Calculated properties

compound & space group & case & functional & remark & result \\
\hline
rhombohedral Mn2CoCuSb2 & No. 160 & - & PBE & - & density of states within about 0.4 eV of the Fermi level 0.340 states/eV per atom; spin polarisation near the Fermi level 64.79 %; largest spin moment on one atom 3.657 μB \\
Li2Pd2PtSN8 & C2/m & - & r2SCAN & - & density of states within about 0.4 eV of the Fermi level 0.529 states/eV per atom; energy of mixing from Li2Pd3SN8 and Li2Pt3SN8 in the R-3m structure -8.862 meV/atom \\
cubic ScTi3N4 & No. 221 & In_Ti, 1 of 12 replaced & PBE & - & density of states within about 0.4 eV of the Fermi level 0.375 states/eV per atom \\
rhombohedral HfNbC2 & No. 166 & B_C, 1 of 14 replaced & PBEsol & - & density of states within about 0.4 eV of the Fermi level 0.302 states/eV per atom \\
Cu2SeBr & R3m & Cl substituting for Br, 25% Cl & PBE+D3 & - & density of states within about 0.4 eV of the Fermi level 0.543 states/eV per atom \\
monoclinic W9Ge6Si10Sb2 & No. 8 & closely spaced impurity pair & r2SCAN & - & density of states within about 0.4 eV of the Fermi level 0.212 states/eV per atom; interaction energy of the pair (negative for attraction) -0.131 eV \\
tetragonal HfC & No. 139 & with -0.8% equibiaxial strain applied parallel to (001) & revPBE & - & density of states within about 0.4 eV of the Fermi level 0.138 states/eV per atom \\
B2 CoAl & No. 221 & Co_Al×, 32-atom host supercell & LDA & - & density of states within about 0.4 eV of the Fermi level 0.620 states/eV per atom; spin polarisation near the Fermi level -14.56 %; net spin moment of the cell 2.458 μB; largest spin moment on one atom 1.383 μB \\
PdHf2 & Fm-3m & - & r²SCAN+D3(BJ) & - & density of states within about 0.4 eV of the Fermi level 1.209 states/eV per atom \\
HfZr3Sn4Te16 & - & ultrathin sheet & LDA & - & density of states within about 0.4 eV of the Fermi level 0.422 states/eV per atom; energy of mixing from ZrSnTe4 and HfSnTe4 as such sheets -0.071 meV/atom \\
rhombohedral Ti3VC2N2 & No. 160 & - & LAK & - & density of states within about 0.4 eV of the Fermi level 0.406 states/eV per atom \\
rhombohedral PbGeCSi & No. 160 & N_C, dopant: N, 14.3% & PBE & - & density of states within about 0.4 eV of the Fermi level 0.147 states/eV per atom \\
tetragonal Ni2B & No. 140 & C_B, 1 of 8 replaced & PBEsol & - & density of states within about 0.4 eV of the Fermi level 0.647 states/eV per atom \\
monoclinic SnSi4C2Ge3 & No. 8 & Ge_i×, 30-atom host supercell & PBEsol & - & density of states within about 0.4 eV of the Fermi level 0.087 states/eV per atom \\
monoclinic ZrWMo2Se2Te6 & No. 6 & - & PBEsol & - & density of states within about 0.4 eV of the Fermi level 0.430 states/eV per atom \\
tetragonal Nb3Ga2 & No. 127 & Vac_Ga×, 30-atom host supercell & r2SCAN & - & density of states within about 0.4 eV of the Fermi level 0.513 states/eV per atom \\
cubic BaPtP & No. 198 & As_P, 1 of 16 replaced & LDA & - & density of states within about 0.4 eV of the Fermi level 0.396 states/eV per atom \\
CoNiO3 & R-3 & neutral Ni-on-Co antisite, 40-atom cell & LDA & - & density of states within about 0.4 eV of the Fermi level 0.639 states/eV per atom; spin polarisation near the Fermi level 18.96 %; net spin moment of the cell 6.466 μB; largest spin moment on one atom 0.692 μB \\
hexagonal ZrCl3 & No. 193 & Hf_Zr, dopant: Hf, 16.7% & PBE+D3(BJ) & - & density of states within about 0.4 eV of the Fermi level 0.280 states/eV per atom \\
spinel CuTiCrS4 & No. 74 & - & PBEsol & - & density of states within about 0.4 eV of the Fermi level 0.324 states/eV per atom; spin polarisation near the Fermi level 24.93 %; largest spin moment on one atom 2.660 μB; energy of mixing from CuTi2S4 and CuCr2S4 in the Fd-3m structure -1.589 meV/atom \\
Pt4GeSi & C2/m & neutral Ge-on-Si antisite, 24-atom cell & PBEsol & - & density of states within about 0.4 eV of the Fermi level 0.262 states/eV per atom \\
hexagonal YNi5 & No. 191 & Y_Ni× (6-fold site), 36-atom host supercell & r2SCAN & - & density of states within about 0.4 eV of the Fermi level 0.850 states/eV per atom; spin polarisation near the Fermi level -44.15 %; net spin moment of the cell 8.887 μB; largest spin moment on one atom 0.460 μB \\
monoclinic B2NAs & No. 12 & C_N, dopant: C, 25% & r2SCAN & - & density of states within about 0.4 eV of the Fermi level 0.149 states/eV per atom \\
Zr3NbN4 & Cmmm & - & PBEsol & - & density of states within about 0.4 eV of the Fermi level 0.361 states/eV per atom \\
TaNbVN3 & P3m1 & neutral Ta-on-V antisite, 24-atom cell & PBE & - & density of states within about 0.4 eV of the Fermi level 0.135 states/eV per atom \\
trigonal HfZrN2 & No. 164 & Ta_Hf (site 1 of 2), dopant: Ta, 11.1% & rev-vdW-DF2 & - & density of states within about 0.4 eV of the Fermi level 0.317 states/eV per atom \\
L12 LaSn3 & No. 221 & Ce_La, 1 of 8 replaced & r2SCAN & - & density of states within about 0.4 eV of the Fermi level 0.660 states/eV per atom \\
hP12-WB2 & No. 194 & Ta_W, dopant: Ta, 25% & rSCAN & doubtful: the average over energy may be far from the value at the Fermi level itself, and can even change the other way & density of states within about 0.4 eV of the Fermi level 0.262 states/eV per atom \\
monoclinic W4Ge3Si5 & No. 6 & Si_W× (site 1 of 4), 24-atom host supercell & PBE & - & density of states within about 0.4 eV of the Fermi level 0.296 states/eV per atom \\
tetragonal TiNiSi & No. 129 & vanadium substituting for Ti, dopant: V, 25% & PBE & - & density of states within about 0.4 eV of the Fermi level 0.719 states/eV per atom \\
L12 Fe3Ge & - & As_Ge, dopant: As, 25% & PBE & - & density of states within about 0.4 eV of the Fermi level 0.954 states/eV per atom; spin polarisation near the Fermi level -41.33 %; net spin moment of the cell 24.78 μB; largest spin moment on one atom 2.100 μB \\
TiCrCo4 & F-43m & neutral Ti-on-Co antisite, 24-atom cell & PBE & - & density of states within about 0.4 eV of the Fermi level 1.415 states/eV per atom; spin polarisation near the Fermi level -11.08 %; largest spin moment on one atom 2.589 μB \\